Computed values

amorphous In-Ga mixed oxide with a molar In-to-Ga ratio of 3:1, In atom (bonded to 6 O; to 5 O without the defect; 2.69 Å from the defect) at interstitial H (charge -1; as a hydroxyl; nearest metals In at 2.7 Å, In at 2.7 Å, In at 2.7 Å, In at 2.8 Å and In at 2.9 Å) | HSE06 on r²SCAN geometries (remark: such values missed their lab check, which had only other elements; a learned potential made the glass; it may ionize in a larger cell; metals trap two of the electrons, and in HSE06 such forms are almost never as stable as charge +1) | quadrupole coupling C_Q of ¹¹⁵In: 111 MHz
CH at the S site of a free-standing CdI2-type (1T) SnS2 monolayer | r²SCAN+rVV10 (remark: not checked against measurements) | formation energy when neutral (from graphite, H2 gas and α-S): 3.41 eV
molybdenum [Im-3m], step edge parallel to [0-11] (vicinal tilt toward (100)) between (211) terraces, non-reconstructed (311) vicinal slab, 1 ML step height, 7.2 Å terrace width | r²SCAN+rVV10 on rescaled PBEsol geometries (remark: this method missed its lab check; depends on the convention for the terraces' area, here their perpendicular projection) | step formation energy per period: 475 meV | step formation energy per length: 106.6 meV/Å
amorphous Al2O3 with 7.2×10¹⁴ OH/cm², Mo(C6H6)2 adsorbed on a full inhibitor layer of aniline (bound by aniline + OH* → C6H6N* + H2O; 4.5 per nm²), 1.11 nm² slab cell, gas phase at 10 Pa | transition-state theory on r²SCAN+rVV10 (remark: not checked against measurements; a structure isn't fully relaxed; one patch of a glass that a learned potential made; the slab has a lower form; with estimated vibrations) | log10 of the equilibrium fractional coverage by the intact molecule, ignoring reactions (250 °C): -7.7
gaseous InFBr, name: bromofluoroindium | B2GP-PLYP-D3(BJ)//ωB97X-D3(BJ) (remark: not checked against measurements) | vertical ionization energy: 9.29 eV | adiabatic ionization energy: 8.34 eV | vertical electron affinity: 2.75 eV | adiabatic electron affinity: 3.28 eV | anion vertical detachment energy: 3.63 eV
amorphous In-Ga-Zn oxide (In:Ga:Zn = 1:2:1), hydroxyl's O at an O vacancy holding two H (charge +2) | HSE06 ΔSCF on r²SCAN geometries (remark: a learned potential made the glass; without the cell's charged background, about 0.2 eV higher per unit of positive charge; some sites include a lasting rearrangement of the glass) | core-level O 1s binding-energy shift (relative to its element's mean in the defect-free film, mean over 4 sites): 1.40 eV | core-level O 1s binding-energy shift (relative to its element's mean in the defect-free film, lowest of 4 sites): 0.85 eV | core-level O 1s binding-energy shift (relative to its element's mean in the defect-free film, highest of 4 sites): 2.10 eV
neutral O atom interacting with a neutral S atom in vacuum, best candidate found for the electronic ground state | scalar-relativistic r²SCAN | highest occupied orbital energy (0.35 Å apart): -5.94 eV | highest occupied orbital energy (0.4 Å apart): -5.65 eV | highest occupied orbital energy (0.45 Å apart): -5.36 eV | highest occupied orbital energy (0.5 Å apart): -5.09 eV | highest occupied orbital energy (0.6 Å apart): -4.27 eV | highest occupied orbital energy (0.7 Å apart): -4.83 eV
gas-phase DEA reaction YI2 + e⁻ → YI + I⁻ | CCSD(T)//ωB97X-D3(BJ) (remark: not checked against measurements) | thermochemical threshold energy at 0 K: 0.49 eV
H-covered 4H-SiC(000-1) with bilayer steps, apart from the reacting sites, reaction Si2H6(g) → SiH3* + SiH3* (dissociative adsorption; SiH3 goes to the C atom and SiH3 to the Si atom) at an atom of a step's edge and a top atom bonded to it (bare Si and bare C), surface cell area 2.62 nm² | HSE06-D3(BJ)//r²SCAN+rVV10 (remark: r2SCAN+rVV10 missed its lab check on barriers) | activation barrier (from the adsorbed state): 0.01 eV | transition-state energy (relative to the separated reactants): -0.84 eV | overall barrier (largest rise from any state to a later one): 0.01 eV
non-crystalline InGaZnO4 formed by cooling at 270 kelvin per picosecond, O atom (bonded to 1 In, 2 Ga and 1 Zn; to 1 In and 2 Ga without the defect; 3.91 Å from the defect) at an O vacancy holding one H (charge -1; as H on metal; the missing O was bonded to 1 In and 3 Zn; nearest metals In at 1.6 Å, In at 1.8 Å, Zn at 2.0 Å, Zn at 3.6 Å and In at 3.9 Å) | r2SCAN meta-GGA (remark: not checked against measurements; a learned potential made the glass; metals trap two of the electrons, and in HSE06 such forms are almost never as stable as charge +1; includes a lasting rearrangement of the glass; without the cell's charged background, about 0.2 eV higher per unit of positive charge; with the core hole its sign may differ) | initial-state O 1s binding-energy shift (relative to its element's mean in the defect-free film): 0.30 eV | initial-state O 1s binding-energy shift (relative to the same atom without the defect): -0.03 eV
ferroelectric orthorhombic hafnium dioxide, Hf vacancy, charge -3, spin 1/2, about C1 symmetry, nucleus: O with 4 Hf at 2.16 to 2.27 Å and 1 O at 2.20 Å, 2.2 Å from the atom with the most spin | PBEsol on HSE06 geometries (remark: this charge is never the stable one; the electron may be partly the host's own) | isotropic ¹⁷O hyperfine coupling a: -39.9 MHz | axial ¹⁷O hyperfine coupling b (A∥ = a + 2b): -34.4 MHz | quadrupole coupling eQVzz/h of ¹⁷O: -3.04 MHz | net spin on the atom (in its Voronoi cell): 0.213 electrons
AlSb [F-43m], N on Sb's site, neutral | HSE06 (partly with r²SCAN force constants) + T-matrix and Boltzmann transport (remark: the same calculation in r2SCAN missed its lab check) | lattice thermal conductivity at 300 K (1e17 defects/cm³): 68.3 W/(m K) | lattice thermal conductivity at 300 K (1e18 defects/cm³): 65.5 W/(m K) | lattice thermal conductivity at 300 K (1e19 defects/cm³): 51.3 W/(m K) | lattice thermal conductivity at 300 K (1e20 defects/cm³): 27.1 W/(m K) | lattice thermal conductivity at 300 K (1e21 defects/cm³): 10.4 W/(m K)
zinc-blende indium(III) phosphide, As incorporated on the In sublattice, charge 0, atom: In with 4 P at 2.55 to 2.57 Å, 4.2 Å from the defect | r²SCAN ΔSCF (remark: such values missed their lab check, which had only other elements; one k-point can split like atoms by about 0.3 eV) | core-level In 3d binding-energy shift (relative to the perfect crystal): 0.02 eV | initial-state part of the In 3d shift (relative to the perfect crystal): 0.04 eV | final-state (screening) part of the In 3d shift (relative to the perfect crystal): -0.02 eV
neutral Zr atom interacting with a neutral Cd atom in vacuum, lowest electronic state found, relative to the separated-atom limit | scalar-relativistic PBE0 (remark: not checked against measurements) | interaction energy (0.3 Å apart): 11266.4 eV | interaction energy (0.35 Å apart): 7737.7 eV | interaction energy (0.4 Å apart): 5369.1 eV | interaction energy (0.45 Å apart): 3799.0 eV | interaction energy (0.5 Å apart): 2780.6 eV | interaction energy (0.6 Å apart): 1597.8 eV
amorphous In-Zn mixed oxide with a molar In-to-Zn ratio of 1:5, O atom (bonded to 1 In and 3 Zn; 3.51 Å from the defect) at an O vacancy holding one H (charge -1; as H on metal; the missing O was bonded to 4 Zn; nearest metals Zn at 1.8 Å, Zn at 1.9 Å, Zn at 2.4 Å, Zn at 2.6 Å and Zn at 3.2 Å) | r2SCAN meta-GGA (remark: not checked against measurements; a learned potential made the glass; it may ionize in a larger cell; metals trap two of the electrons, and in HSE06 such forms are almost never as stable as charge +1; without the cell's charged background, about 0.2 eV higher per unit of positive charge; with the core hole its sign may differ) | initial-state O 1s binding-energy shift (relative to its element's mean in the defect-free film): 0.40 eV | initial-state O 1s binding-energy shift (relative to the same atom without the defect): -0.23 eV
Al3Sc [Pm-3m], Ir migration by the vacancy mechanism, on Al's site, paired with a vacancy of Al | optB86b-vdW on r²SCAN geometries (remark: not checked against measurements) | solute-vacancy binding energy (positive if they attract): -0.11 eV
SiO2(101) (α-cristobalite, single SiOH: 4.9 nm⁻²), O atom (in C6H19AlHfN3O2; bonded to Al and Hf) of the adsorbed product of the step Al-O-H* + Hf(NMe2)4 → Al-O-Hf(NMe2)3* + HNMe2 (earlier: AlMe3 monomer binds at O-H and loses Me as CH4, then H2O replaces the grafted group's Me with OH, releasing CH4 (twice)), at a coverage of 0.61/nm² | r²SCAN+rVV10 (remark: the product may have lower forms) | bond length O-Al: 1.71 Å | bond length O-Hf: 1.91 Å | height above the adsorbate-free surface's top heavy atom: 2.0 Å
polar o-ZrO2 with 6.25% of the cations replaced by La and 1.56% of the O sites left vacant as compensation, film orientation (001), +1% biaxial strain, Zr30La2O63 simulation cell, one quasi-random structure | r2SCAN meta-GGA (remark: not checked against measurements) | mean static permittivity (at fixed strain): 28.4 | static permittivity normal to the film (at fixed strain): 30.8 | mean optical permittivity: 4.97 | static permittivity along the long axis a (at fixed strain): 23.6 | static permittivity along b (at fixed strain): 30.8 | static permittivity along the polar axis c (at fixed strain): 30.8
non-crystalline In–Ga–Zn oxide with [In]:[Ga]:[Zn] = 5:1:3, O atom (bonded to 3 In and 1 Zn; 2.65 Å from the defect) at an O vacancy (charge 0; the missing O was bonded to 2 In and 2 Zn; nearest metals Zn at 1.7 Å, Zn at 1.8 Å, In at 2.4 Å, In at 2.7 Å and Zn at 2.7 Å) | r2SCAN meta-GGA (remark: such values missed their lab check; a learned potential made the glass; the sign means little, as η is near 1) | quadrupole coupling C_Q of ¹⁷O: 1.61 MHz | field-gradient asymmetry η: 0.95
Heusler Ni2VGa, crystal structure from r2SCAN | LAK + Boltzmann transport with a constant mean free path (remark: the same calculation in r2SCAN missed its lab check; the lattice has imaginary phonons at 295 K in one or more functionals) | ordinary weak-field Hall coefficient at 295 K (negative if electron-like): 2.57 ×10⁻¹⁰ m³/C
disilicon dinitride oxide [Cmc21], Fe incorporated on the Si sublattice, charge -2, spin 2, about C1 symmetry, nucleus: O with 1 Si at 1.56 Å and 1 Fe at 1.88 Å, 1.88 Å from the atom with the most spin | r²SCAN on HSE06 geometries (remark: in a test radical the isotropic part was over 25% off the all-electron value) | isotropic ¹⁷O hyperfine coupling a: -12.2 MHz | axial ¹⁷O hyperfine coupling b (A∥ = a + 2b): -1.33 MHz
gaseous Ru(allyl)Cl(CO)2⁻, doublet, anion of: (allyl)dicarbonylchlororuthenium | ωB97X-D3(BJ) | Hirshfeld spin population on the allyl ligand: 0.11 | Hirshfeld spin population on the Cl atom: 0.05 | lowest Hirshfeld spin population on one carbonyl ligand: 0.03 | highest Hirshfeld spin population on one carbonyl ligand: 0.10
wurtzite AlN with Li on 2.08% of the cation sites and Hf on 4.17% of the cation sites, stress-free, one quasi-random Al45Hf2LiN48 cell, single domain | DFT (PBEsol) (remark: the same calculation in r2SCAN+rVV10 missed its lab check) | piezoelectric constant d33: 8.1 pm/V | piezoelectric constant d31: -3.2 pm/V | piezoelectric constant d15: -3.2 pm/V | piezoelectric constant d33,f of a clamped film (along c): 5.79 pm/V
glassy In2O3, O atom (bonded to 5 In; 2.94 Å from the defect) at an O vacancy holding one H (charge +1; as H on metal; the missing O was bonded to 3 In; nearest metals In at 1.9 Å, In at 2.0 Å, In at 2.9 Å, In at 3.6 Å and In at 3.7 Å) | r2SCAN meta-GGA (remark: such values missed their lab check; a learned potential made the glass) | quadrupole coupling C_Q of ¹⁷O: -1.54 MHz | field-gradient asymmetry η: 0.84
substitutional Al_Ti in the TiN(001)-electrode/a-HfO2/TiN(001)-electrode stack, electrode surface layer at interface 1, local coordination 5×N + 1×O, areal concentration 8.6×10¹³ cm⁻² | DFT (PBEsol) (remark: one site in one model) | Bader charge of the Al atom: 2.48 e
Al4Ca [I4/mmm], 0.2 at.% excess Al | PBEsol + transition-state theory with r²SCAN vibrations (remark: the same calculation in r2SCAN missed its lab check on diffusion in compounds; a lower path may exist) | Arrhenius activation energy at 300 °C of the net-transport (not tracer) diffusivity of whole formula units (along c): 4.94 eV | log10 of the net-transport (not tracer) diffusivity of whole formula units in cm²/s at 100 °C (along c): -60.1 | log10 of the net-transport (not tracer) diffusivity of whole formula units in cm²/s at 300 °C (along c): -36.8 | log10 of the net-transport (not tracer) diffusivity of whole formula units in cm²/s at 400 °C (along c): -30.4
reaction Rh(CH2CHCHCH2)Cp(g) + 1/4 CH3OH(g) → Rh(s) + CpH(g) + CH2CHCHCH2(g) + 1/4 CO(g) | r²SCAN+rVV10//rev-vdW-DF2 (remark: this method missed its lab check, putting depositions too far uphill) | electronic reaction energy: 0.44 eV | reaction free energy with each gas at 1 bar (200 °C): -0.49 eV | reaction free energy with each gas at 1 bar (300 °C): -0.67 eV | reaction free energy with each gas at 1 bar (400 °C): -0.85 eV
Lu5Ge3 [P63/mcm], crystal structure from r2SCAN | r²SCAN + SOC + Boltzmann transport with a constant relaxation time (remark: the same calculation in r2SCAN missed its lab check on Hall coefficients for a constant mean free path) | ordinary weak-field Hall coefficient at 295 K (negative if electron-like) (field along a): -20.4 ×10⁻¹⁰ m³/C | ordinary weak-field Hall coefficient at 295 K (negative if electron-like) (field along c): -26.2 ×10⁻¹⁰ m³/C | ordinary weak-field Hall coefficient at 295 K (negative if electron-like) (averaged over directions): -22.3 ×10⁻¹⁰ m³/C
Si0.5Ge0.5(100)-p(2×2) (clean, buckled dimers), one impact of a neutral 25 eV Ar atom, perpendicular impact on a slab at 0 K, lateral offsets of 0.68 Å from Ge lying 4.4 Å below the uppermost host atom and 1.25 Å from Si lying 5.8 Å below it, depth negative above that atom | r²SCAN molecular dynamics (remark: one trajectory, not a mean) | kinetic energy of the slab (at 1.2 fs): 0.00 eV | kinetic energy of the slab (at 7.1 fs): 0.00 eV | kinetic energy of the slab (at 13 fs): 0.00 eV | kinetic energy of the slab (at 19 fs): 0.01 eV | kinetic energy of the slab (at 25.1 fs): 0.08 eV | kinetic energy of the slab (at 31.5 fs): 0.32 eV
short-circuited MIM structure (insulator: wurtzite AlN(0001), electrodes: VN(110)), 8-cation-layer monodomain film, abrupt interfaces, NaCl-type VN strained to match | PBEsol with a finer k-mesh on r²SCAN+rVV10 geometries (remark: the same calculation in HSE06 missed its lab check; the electrode is strained by up to 7.3%; an electrode reconstructed) | electron barrier (interface that the polarization points away from): 2.54 eV | electron barrier (interface that the polarization points toward): 2.08 eV | hole barrier (interface that the polarization points away from): 1.67 eV | hole barrier (interface that the polarization points toward): 2.13 eV
H atom transfer from adsorbed CH3CHCH to the Si-terminated TaSi2(10-12) surface, leaving CH2CHCH* | harmonic transition-state theory on optB88-vdW//rev-vdW-DF2 (remark: the same calculation in rev-vdW-DF2 missed its lab check on barriers) | log10 of the forward rate constant in s⁻¹ (200 °C): -1.0 | log10 of the forward rate constant in s⁻¹ (300 °C): 1.3 | log10 of the forward rate constant in s⁻¹ (400 °C): 2.9 | log10 of the backward rate constant in s⁻¹ (300 °C, per site at unit coverages): 2.3
monoclinic zirconium oxide, Mg incorporated on the Zr sublattice, charge -2, atom: Zr with 7 O at 1.98 to 2.33 Å, 3.8 Å from the defect | PBEsol ΔSCF on r²SCAN geometries (remark: such values missed their lab check, which had only other elements) | core-level Zr 3d binding-energy shift (relative to the perfect crystal): -0.48 eV